Calculated properties

[PBEsol + Landauer transport] interstitial O at the asymmetric 35.4° grain boundary (1 -4 1)/(-11 -4 5) (Σ27) in fcc Ir, site ranked 1 of 123 from the most stable by a learned potential, 1.06 solute atoms per nm² (remark: the same calculation in r2SCAN missed its lab check on pure metals' clean boundaries): specific resistance added to the clean boundary's = 0.030 fΩ m², specific resistance = 0.640 fΩ m², mean electron reflection probability (incident from the (1 -4 1) grain) = 57.1 %, mean electron reflection probability (incident from the (-11 -4 5) grain) = 56.4 %, Landauer conductance per area = 0.8867 ×10¹⁵ S/m²
[LAK + Landauer transport] Si at the Σ13(510)[001] symmetric tilt GB in bcc W, interstitially segregated, 3.91 solute atoms per square nanometre (remark: the same calculation in r2SCAN missed its lab check on pure metals' clean boundaries; may not be converged): specific resistance added to the clean boundary's = 0.606 fΩ m², specific resistance = 1.46 fΩ m², mean electron reflection probability = 53.2 %, Landauer conductance per area = 0.3638 ×10¹⁵ S/m²
[r2SCAN + Landauer transport] Ru at the Σ3(112)[1-10] symmetric tilt GB in fcc Rh, sitting substitutionally on Rh positions, solute excess counted as 2.83 solute atoms per nm² (remark: this method missed its lab check on pure metals' clean boundaries; the solute hardly binds there; the solute's site lies off the boundary plane; may not be converged): specific resistance added to the clean boundary's = 0.031 fΩ m², specific resistance = 0.398 fΩ m², mean electron reflection probability = 47.9 %, Landauer conductance per area = 1.204 ×10¹⁵ S/m²
[r2SCAN + Landauer transport] Mo at the Σ3(112)[1-10] symmetric tilt GB in fcc Cu, sitting substitutionally on Cu positions, solute excess counted as 6.39 solute atoms per nm² (remark: this method missed its lab check on pure metals' clean boundaries; may not be converged): specific resistance added to the clean boundary's = 0.86 fΩ m², specific resistance = 0.965 fΩ m², mean electron reflection probability = 52.1 %, Landauer conductance per area = 0.5401 ×10¹⁵ S/m²
[r2SCAN + Landauer transport] P on the Si site at the Σ3 (112)[1-10] symmetric tilt GB in CaF₂-type CoSi2, boundary loaded with 2.89 solute atoms per nm² (remark: this method missed its lab check on pure metals' clean boundaries; the solute hardly binds there; the solute's site lies off the boundary plane; may not be converged): specific resistance added to the clean boundary's = 0.21 fΩ m², specific resistance = 1.92 fΩ m², mean electron reflection probability = 60.8 %, Landauer conductance per area = 0.3176 ×10¹⁵ S/m²
[PBEsol + Landauer transport] Σ5 (310) symmetric tilt grain boundary about the [001] axis in L12 Al3Sc, with Ni substituting for Sc, boundary loaded with 1.89 solute atoms per nm² (remark: the same calculation in r2SCAN missed its lab check on pure metals' clean boundaries; may not be converged): specific resistance added to the clean boundary's = 0.39 fΩ m², specific resistance = 2.15 fΩ m², mean electron reflection probability = 55.6 %, Landauer conductance per area = 0.2581 ×10¹⁵ S/m²
[LAK + Landauer transport] substitutional Co on Ti sites at the (113) twin boundary in C54 TiSi2, 1.4 solute atoms nm⁻², cell setting with a shortest and c longest (remark: the same calculation in r2SCAN missed its lab check on pure metals' clean boundaries; may not be converged): specific resistance added to the clean boundary's = 0.18 fΩ m², specific resistance = 1.84 fΩ m², mean electron reflection probability = 52.6 %, Landauer conductance per area = 0.2863 ×10¹⁵ S/m²
[LAK + Landauer transport] Zn at the symmetric tilt GB in hcp Ru with boundary plane (11-21) and tilt axis [1-100], sitting substitutionally on Ru positions, solute excess counted as 4.77 solute atoms per nm² (remark: the same calculation in r2SCAN missed its lab check on pure metals' clean boundaries; the solute changed the boundary's structure; may not be converged): specific resistance added to the clean boundary's = 0.229 fΩ m², specific resistance = 0.626 fΩ m², mean electron reflection probability = 49.6 %, Landauer conductance per area = 0.7926 ×10¹⁵ S/m²
[PBEsol + Landauer transport] W-for-Al substitution at the Σ7 [-111] (321) symmetrical tilt GB of NiAl (CsCl prototype), boundary loaded with 1.09 solute atoms per nm² (remark: the same calculation in r2SCAN missed its lab check on pure metals' clean boundaries; may not be converged): specific resistance added to the clean boundary's = 0.284 fΩ m², specific resistance = 0.994 fΩ m², mean electron reflection probability = 51.0 %, Landauer conductance per area = 0.5134 ×10¹⁵ S/m²
[LAK + Landauer transport] Cu substituting for Si at the (101) twin boundary in MnP-type NiSi, 1.98 solute atoms per nm² (remark: the same calculation in r2SCAN missed its lab check on pure metals' clean boundaries; a lower structure may exist; may not be converged): specific resistance added to the clean boundary's = 0.81 fΩ m², specific resistance = 2.56 fΩ m², mean electron reflection probability = 61.3 %, Landauer conductance per area = 0.2396 ×10¹⁵ S/m²
[LAK + Landauer transport] solute Sn at the Σ11 (113) [1-10] symmetric tilt boundary of a bcc Mo bicrystal, sitting substitutionally on Mo positions, solute excess counted as 1.01 solute atoms per nm² (remark: the same calculation in r2SCAN missed its lab check on pure metals' clean boundaries; may not be converged; the boundary changed form in its last relaxation): specific resistance added to the clean boundary's = 0.005 fΩ m², specific resistance = 0.915 fΩ m², mean electron reflection probability = 51.8 %, Landauer conductance per area = 0.5662 ×10¹⁵ S/m²
[PBEsol + Landauer transport] Mg substituting for Al at the Σ3 (111)[1-10] symmetric tilt grain boundary in CsCl-type RuAl, 3.24 solute atoms per nm² (remark: the same calculation in r2SCAN missed its lab check on pure metals' clean boundaries; may not be converged): specific resistance added to the clean boundary's = -0.23 fΩ m², specific resistance = 1.27 fΩ m², mean electron reflection probability = 63.8 %, Landauer conductance per area = 0.5022 ×10¹⁵ S/m²
[LAK + Landauer transport] silicon at the Σ3 (111) coherent twin boundary with a [1-10] tilt axis in fcc aluminum, sitting substitutionally on Al positions, solute excess counted as 1.21 solute atoms per nm² (remark: the same calculation in r2SCAN missed its lab check on pure metals' clean boundaries; the solute hardly binds there; the solute's site lies off the boundary plane; may not be converged): specific resistance added to the clean boundary's = 0.038 fΩ m², specific resistance = 0.172 fΩ m², mean electron reflection probability = 19.1 %, Landauer conductance per area = 1.110 ×10¹⁵ S/m²